First-principles data

silicon (100)-(2×1) surface, dimer dangling bonds each saturated by one H, reaction Si-H* + SiHCl3 → Si-SiHCl2* + HCl (ligand exchange on a hydrogen-ended surface), 1.18 nm² surface cell by transition-state theory on ωB97M-V//r2SCAN+rVV10 (remark: not checked against measurements) -> log10 of the rate constant of crossing the barrier in s⁻¹ (from the adsorbed state, 300 °C) -5.4, log10 of the rate constant of crossing the barrier in s⁻¹ (from the adsorbed state, 400 °C) -2.7